Computed values

With HSE06 ΔSCF on r²SCAN+rVV10 geometries, we obtain for a surface Si atom (bonded to 3 Si, and to Si of the adsorbate; 0.3 Å below the adsorbate-free surface's top heavy atom) beside reacted SiF4 (split into F3Si (on Si) and F (on Si)) on pristine p(2×2)-reconstructed Si(100) with buckled dimers (adsorption density 0.85 nm⁻²) (remark: its lab check passed, but had no case like this; other products may be lower) a core-level Si 2p3/2 binding energy (from the vacuum level of the adsorbate-free surface, calibrated to one measured line) of 104.61 eV and a core-level Si 2p3/2 binding-energy shift (relative to the substrate's own line) of 0.31 eV.